At the r²SCAN level, the (001) facet of thallium magnesium fluoride Tl4Mg3F10 (I4/mmm) shows an ionization potential (IP) of 5.88 eV.
At the r²SCAN level, Cu2 S3 Se1 Si1 Zn1 (Cm) shows a density of 4.40 g cm⁻³, an energy relative to competing phases of 10 meV per atom and a cohesive energy of 3.78 eV/atom.
At the r²SCAN level, DyPd2P2 (I4/mmm) shows a weighted surface energy γ̄ (Wulff shape) of 0.95 J m⁻², a Wulff area fraction of the main facet family of 44 %, an equilibrium morphology flatness of 1.243, an equilibrium crystal shape (ECS) elongation of 1, a sphericity of the equilibrium crystal shape of 0.94 and a formation energy of a 5 nm nanoparticle of -0.902 eV/atom.
At the HSE level, the copper cadmium antimonide CuCd8Sb15 (P1) shows a theoretical bandgap energy of 0.62 eV.
According to r²SCAN, the (001) surface of Sr2NbO4 (Cmce) has a work function Φ of 2.42 eV.
According to r²SCAN, the (001) facet of lanthanum aluminum oxide La4Al3O10 (I4/mmm) has a specific surface energy of 0.94 J m⁻².
At the r2SCAN+rVV10 level, the terbium selenide Tb4Se5 (I4/m) shows a volume per atom of 25.9 Å³/atom.
According to r2SCAN+rVV10, the (001) facet of CaScBi intermetallic (I4/mmm) has a work function Φ of 2.15 eV.
According to r2SCAN+rVV10, the (120) surface of GeTe3 (Pmm2) has a specific surface energy of 0.30 J m⁻².
At the r²SCAN level, a cubic TiC(100) slab (remark: on (100), N next to Ti, H to C and Ti) shows an activation barrier Ea for NH3(ads) dissociation calculated with the r2SCAN functional of 1.12 eV, a r2SCAN activation energy for NH3 dissociation from the gas phase of 0.40 eV and a r2SCAN transition-state energy for NH3 dissociation of 0.401 eV.
According to r²SCAN, B2 O6 Sr3 (C2/m) has a heat of formation of -3.05 eV/atom.
At the r²SCAN level, the (001) facet of copper scandium tin sulfide CuScSnS3 (Cmc2_1) shows a specific surface energy of 0.42 J m⁻².
According to r2SCAN+rVV10, the mercury nitride HgN3 (P2_1/c) has a volume per atom of 15.8 Å³/atom.
At the r2SCANh level, As1 Ga3 O7 (R3m) shows a magnetic moment per atom of 0.00 Bohr magnetons per atom.
At the r2SCAN+U level, the sodium vanadium oxide NaV3O7 (Pnma) shows a K0 of 45 GPa.
At the r²SCAN level, the barium terbium silver telluride BaTbAgTe3 (Cmcm) shows a modulus of elasticity in shear of 18 GPa and a Young modulus of 47 GPa.